Simulation summary

W(110) (clean surface), intact adsorbed Mo(CO)6, coverage 0.88 per nm² by r2SCAN on r2SCAN+rVV10 geometries (remark: at best metastable, as a reacted form is lower) -> work function (WF) of the surface with the adsorbed species 4.89 eV
gaseous NH2Cl, name: chloroamine by ωB97M-V//ωB97X-D3(BJ) -> Cl 3p contribution to the hole orbital after ionisation without geometry relaxation 48 %, N 2p contribution to the hole orbital after ionisation without geometry relaxation 45 %, N 2s contribution to the hole orbital after ionisation without geometry relaxation 5 %, RMS radius of the vertically ionized orbital 1.4 Å
Ti(CH<sub>3</sub>C(CH<sub>3</sub>)O) on the Al-terminated Al<sub>3</sub>Ti(110) surface by rev-vdW-DF2 -> Bader net charge Q<sub>ads</sub> -0.57 e, adsorption-induced work function shift Δφ for a surface area of 1.4 nm² per adsorbate -0.43 eV, highest-frequency harmonic mode of the adsorbate 3015 cm⁻¹
aqueous conversion of [B(H3SiO4)(OH)3]⁻ (tetrahedral, singlet, ligand bound by 1 O, protonated at O ×3) to [BO(H3SiO4)(OH)]⁻ (trigonal planar, singlet, ligand bound by 1 O, protonated at O ×3), balanced by liquid water; ligand, in any protonation state: silicate by PBE0-D3(BJ)/SMD//B3LYP-D4 with no outer waters (remark: not checked against measurements) -> standard ΔG at 25 °C 8.5 kJ mol⁻¹
O-deficient, Sr-doped monoclinic ZrO<sub>2</sub> (P21/c), 3.12% of cation sites holding Sr and 1.56% of O sites empty for charge neutrality, clamped to the polar phase's (111) plane at +1% biaxial strain, in its own lowest orientation, one quasi-random Zr31SrO63 cell by DFT-r2SCAN (remark: not checked against measurements) -> theoretical VBM–CBM gap (counting any defect levels) 4.11 eV
Mo((CH3)3CN) adsorbed on Mo/Si-terminated tetragonal MoSi2(110) by rev-vdW-DF2 -> minimum bond length from adsorbed-species molybdenum to surface silicon 2.35 Å, shortest bond from adsorbate Mo to surface Mo 2.85 Å, minimum bond length from adsorbed-species nitrogen to surface molybdenum 2.02 Å, intramolecular Mo–C bond length of the adsorbed species 2.69 Å, longest C–C bond in the adsorbed species 1.54 Å, intramolecular Mo–N bond length of the adsorbed species 1.91 Å
gaseous Ru(CH3NC(CH3)NCH2)(Me-amd)(CO)2, Me-amd: N,N'-dimethylacetamidinate by ωB97X-D3(BJ) -> electric dipole moment 3.60 D
uncoated TiN(100) substrate, ordered monolayer of the alkyne C6H10 (R-C≡CH → RCC* + ½ H2, R = butyl), 4.48 molecules per nm², 2 per cell by r2SCAN+rVV10 on rev-vdW-DF2 geometries (remark: this kind of calculation missed its lab check; such changes were mostly too negative) -> work function shift ΔΦ on coating 1.03 eV
amorphous In-Zn oxide (In:Zn = 1:1), O atom (neighbours Zn at 1.87 Å (which has 4 O), Zn at 2.01 Å (5 O), In at 2.18 Å (6 O), In at 2.18 Å (6 O)), defect-free, quenched sample 3, 1 eV broadening, energy scale calibrated to ZnO's measured peak by r2SCAN with half a core hole (remark: not checked against measurements; a learned potential made the glass) -> O K-edge absorption cross section at the 1st of 2 peaks 1.03 Mb, cross section at the 2nd of 2 maxima in the O K-edge NEXAFS 1.16 Mb
zinc-blende gallium monoarsenide [No. 216], substitutional Sb impurity at the Ga site (Sb<sub>Ga</sub>) by DFT-HSE06 (remark: spin-orbit coupling matters here, and is left out) -> double donor level (+1/+2) above E<sub>v</sub> 0.78 eV, double donor level (+1/+2) below E<sub>c</sub> 0.58 eV, donor level (0/+1) above E<sub>v</sub> 1.12 eV, donor level (0/+1) below E<sub>c</sub> 0.23 eV
scandium-doped wurtzite AlN (33.3% of cation sites), (0001) film at -2% biaxial strain, one quasi-random Al32Sc16N48 cell, single domain by DFT-PBEsol (remark: not checked against measurements) -> elastic stiffness C<sub>11</sub> 311 GPa, elastic stiffness C<sub>12</sub> 159 GPa, elastic stiffness C<sub>13</sub> 136 GPa, elastic stiffness C<sub>33</sub> 241 GPa, elastic stiffness C<sub>44</sub> 82 GPa
F_i in a-InGaZnO<sub>4</sub> (quench rate 3 K/ps), at a site where it rests at charge -1 as a fluoride ion, with F bonded to Zn at 1.97 Å, Zn at 2.06 Å, Fermi level at the conduction band minimum, against ½F2 by DFT-HSE06 (remark: a learned potential made the glass; not checked against measurements; one site in one model) -> E<sub>f</sub> (q = -1) -3.11 eV
α-cristobalite SiO2(101) with 4.9 single silanols per nm², band of the O-H stretch of OH bonded to Hf and Si (one mode per cell) at the reacting site after the step O-H* + Hf(OMe)4 → O-Hf(OMe)3* + MeOH, 1.6 nm² cell by rev-vdW-DF2 (remark: the product may have lower forms) -> average length of the stretching bonds 0.980 Å
clean Ge(001)-(2×1), reaction BH3(g) → BH2* + H* (dissociative adsorption) at neighbouring atoms of two dimers in one row (bare Ge and bare Ge), 2.56 nm² cell by RPBE//r2SCAN+rVV10 (remark: not checked against measurements) -> adsorption energy before reaction, E(adsorbed) − E(separated) -0.88 eV, reaction energy ΔE, separated reactants → product -0.57 eV
orthorhombic nickel monosilicide [No. 62], suspended 1.26 nm diameter [001]-oriented nanowire, 58 atoms per repeat, as Ni29Si29, 300 K, current along the wire by DFT-r2SCAN (remark: not checked against measurements; partly reconstructed from the ideal cut) -> G<sub>ball</sub> (ΔE<sub>F</sub> = -0.2 eV) 4.02 G₀, G<sub>ball</sub> (ΔE<sub>F</sub> = -0.1 eV) 4.50 G₀, G<sub>ball</sub> (ΔE<sub>F</sub> = +0.1 eV) 5.55 G₀, G<sub>ball</sub> (ΔE<sub>F</sub> = +0.2 eV) 4.94 G₀
bare Mo(110) slab, reaction [C5H14NSi]* + HfCl4 → Cl* + [C5H14NSi]HfCl3* at a full inhibitor layer of (dimethylamino)trimethylsilane (bound by SiMe3(NMe2) → SiC5H14N* + ½ H2; 2.0 per nm²), 1.54 nm² cell by r2SCAN+rVV10 (remark: not checked against measurements) -> E<sub>TS</sub> relative to the separated reactants 0.38 eV, energy barrier with respect to the adsorbed state 0.83 eV, ΔE<sub>r</sub> for forming the adsorbed products from the non-interacting reactants -0.02 eV
a-InGaZnO (In:Ga:Zn = 3:1:2), In atom (with a share of the trapped electrons; neighbours O at 2.08, 2.11, 2.24 and 2.27 Å; nearest metal In at 2.81 Å; 5.21 Å from the defect) at interstitial H (charge -1; as a hydroxyl; nearest metals In at 2.6 Å, In at 2.6 Å, Ga at 2.7 Å, Zn at 2.8 Å and In at 3.1 Å) by HSE06 on r2SCAN geometries (remark: such values missed their lab check, which had only other elements; a learned potential made the glass; it may ionize in a larger cell; metals trap two of the electrons, and in HSE06 such forms are almost never as stable as charge +1) -> ¹¹⁵In NMR quadrupolar coupling parameter C_Q 318 MHz, EFG tensor asymmetry 0.66
amorphous Ga-Zn oxide (Ga:Zn = 5:1), O atom (neighbours Ga at 1.79 Å (which has 3 O), Ga at 1.82 Å (4 O), Zn at 2.08 Å (5 O); 3.11 Å from the defect) at an O vacancy holding one H (charge 0; as H on metal; the missing O was bonded to 2 Ga and 1 Zn; nearest metals Ga at 1.8 Å, Ga at 2.0 Å, Zn at 2.4 Å, Ga at 3.1 Å and Ga at 3.1 Å) by DFT-r2SCAN (remark: a learned potential made the glass; this form is never the stable one in HSE06) -> N<sub>s</sub>↑ − N<sub>s</sub>↓ in the atom's PAW sphere 0.001 electrons, α minus β p-electron population in the atom's PAW sphere 0.062 electrons
O at the 70° (10 -6 -4 1)/(8 -6 -2 -9) asymmetric GB in hcp Ru, lowest arrangement found, 7.94 solute atoms per nm² by r2SCAN + Landauer transport (remark: this method missed its lab check on pure metals' clean boundaries; the solute changed the boundary's structure) -> impurity-induced excess boundary resistance (resistance × area) 0.185 fΩ m², areal resistance 0.944 fΩ m², average electron reflection coefficient, incident from the (10 -6 -4 1) grain 57.3 %, average electron reflection coefficient, incident from the (8 -6 -2 -9) grain 62.4 %, areal Landauer conductance 0.6337 ×10¹⁵ S/m²
amorphous Ta2O5 with 4.7 OH per nm², reaction MoCl5 → MoCl4* + Cl* at a full inhibitor layer of (dimethylamino)trimethylsilane (bound by SiMe3(NMe2) + H* → SiC3H9* + C2H7N; 3.9 per nm²), less one molecule per cell,, 1.27 nm² cell, gas at 10 Pa by transition-state theory on r2SCAN+rVV10 (remark: not checked against measurements; a higher saddle may lie on the way; a product has no bond to the surface, and might desorb; an unconfirmed saddle; one patch of a glass that a learned potential made; the product can fall back, so it assumes a further step that takes 1 s; the slab has a lower form; with estimated vibrations) -> log10 of the net rate per site in s⁻¹ at 250 °C, ignoring competing reactions -3.3, log10 of the net rate per site in s⁻¹ at 400 °C, ignoring competing reactions -5.4, log10 of the net rate per site in s⁻¹ at 550 °C, ignoring competing reactions -6.8
cleavage of CO<sub>2</sub>* into CO* and O* on Ir(111) with 5.8 CO per nm² preadsorbed, 1.03 nm² cell by harmonic transition-state theory on optB88-vdW//rev-vdW-DF2 (remark: the same calculation in rev-vdW-DF2 missed its lab check on clean surfaces' barriers) -> log10 of the rate constant of the forward reaction in s⁻¹ at 200 °C 2.7, log10 of the rate constant of the forward reaction in s⁻¹ at 300 °C 4.1, log10 of the rate constant of the forward reaction in s⁻¹ at 400 °C 5.0, log10 k<sub>b</sub> (s⁻¹ per site, unit coverages) at 300 °C 2.1, log10 γ (reaction probability per gas-phase collision with the surface, no blocking by the layer, 300 °C) -7.5
m-zirconium(IV) oxide, substitutional Pt impurity at the Zr site (Pt<sub>Zr</sub>) by r2SCAN with HSE06 band edges (remark: the carriers may be the host's own; a charge may not be stable) -> highest stable charge state 2 e
one Mo atom on suspended single-layer 1H-TaS<sub>2</sub> with two vertically aligned S vacancies, one per face by RPBE on rev-vdW-DF2 geometries (remark: the same calculation in r2SCAN+rVV10 missed its lab check) -> E<sub>sheet</sub> + E<sub>free</sub> atom − E<sub>sheet</sub>+atom at the most stable site 4.50 eV, saddle-point energy for permeation relative to the free atom -1.99 eV, energy at the most stable site relative to an adatom on the pristine sheet -0.66 eV, saddle-point energy for permeation through the sheet, relative to an adatom on the pristine sheet 1.85 eV
rutile GeO2 [P42/mnm], Hf on Ge's site, charge 0, atom: O with 2 Ge at 1.86 to 1.87 Å and 1 Hf at 2.03 Å, 2.0 Å from the defect by HSE06 ΔSCF on r2SCAN geometries (remark: such values missed their lab check) -> O 1s binding energy shift with respect to the pristine bulk -0.29 eV
β-Si3N4(0001) with 6.0 OH and 6.0 NH per nm², butanal adsorbed, 1.50 nm² cell, gas at 10 Pa by transition-state theory on rev-vdW-DF2//r2SCAN+rVV10 (remark: not checked against measurements; the slab has a lower form) -> log₁₀ of the equilibrium fractional surface coverage of the undissociated molecule at 250 °C, reactions excluded -6.8
OH-terminated amorphous HfO<sub>2</sub> (6.7 OH nm⁻²), reaction SiMe2(tBu)(NMe2) → SiMe2(tBu)* + NMe2* (with further changes of bonds; SiMe2(tBu)(NMe2) = (tert-butyl)(dimethylamino)dimethylsilane), 1.19 nm² cell by r2SCAN+rVV10 (remark: not checked against measurements; one patch of a glass that a learned potential made; other bonds change too) -> ΔE<sub>r</sub> for forming the adsorbed products from the non-interacting reactants -2.36 eV
the Σ5 (210)[001] symmetric tilt grain boundary in bcc Fe by DFT-r2SCAN (remark: this method missed its lab check; r2SCAN probably overstates its magnetism) -> specific grain boundary energy 1.425 J/m^2, BFV (boundary free volume per unit area) 0.33 Å
amorphous In-Zn oxide (In:Zn = 1:2), In atom (neighbours O at 2.03, 2.08, 2.13 and 2.14 Å; nearest metal Zn at 2.94 Å; 2.15 Å from the defect) at an O vacancy (charge +2; the missing O was bonded to 4 In; nearest metals In at 2.1 Å, In at 2.2 Å, In at 2.4 Å, In at 2.8 Å and Zn at 3.0 Å) by LAK ΔSCF on r2SCAN geometries (remark: not checked against measurements; a learned potential made the glass; includes a lasting rearrangement of the glass; without the cell's charged background, about 0.2 eV higher per unit of positive charge) -> core-electron binding energy shift ΔCEBE of In 3d from the In mean in the defect-free film 0.54 eV
dissociative ionization of gaseous SbHF<sub>2</sub> into SbF<sub>2</sub> + H⁺ + 2 e⁻ by electron impact by CCSD(T)//ωB97X-D3(BJ) (remark: not checked against measurements) -> thermodynamic threshold energy at 0 K 16.32 eV
the gas-phase dissociative ionization e⁻ + ZnEt(NMe2) → ZnEt + NMe2⁺ + 2 e⁻ by ωB97M-V//ωB97X-D3(BJ) (remark: not checked against measurements; unsure, as CCSD(T) disagrees; a ground state's spin is unsure; the ion is taken intact, though it has a lower isomer) -> thermodynamic threshold energy at 0 K 11.72 eV
amorphous In-Ga-Zn oxide (In:Ga:Zn = 2:1:2), Zn atom (bonded to 5 O; to 4 O without the defect; 3.84 Å from the defect) at interstitial H (charge +1; as a hydroxyl; nearest metals In at 2.5 Å, Ga at 2.7 Å, In at 2.7 Å, In at 2.9 Å and Ga at 2.9 Å) by DFT-r2SCAN (remark: not checked against measurements; a learned potential made the glass; without the cell's charged background, about 0.2 eV higher per unit of positive charge; with the core hole its sign may differ) -> Zn 1s binding energy shift without final-state effects, relative to the Zn average in the defect-free film 0.23 eV, initial-state ΔBE(Zn 1s) vs. the same atom without the defect -0.01 eV
aqueous cleavage of the B-O bond of [B(OH)F2-OSiH3]⁻ (a cluster model of borosilicate glass) by HF with H3O⁺, 3 further explicit waters, etchant at 1 mol/L, its parts already together, dissociative path by DLPNO-CCSD(T)/CBS//B3LYP-D4 plus ωB97M-V/SMD solvation (remark: this method missed its lab check) -> Gibbs free energy barrier at 25 °C (largest rise from the reactants or any preceding minimum) 38.5 kJ mol⁻¹, decadic logarithm of the Eyring–Polanyi rate per bond in s⁻¹ at 25 °C with the pre-formed etchant complex at 1 mol dm⁻³ 6.0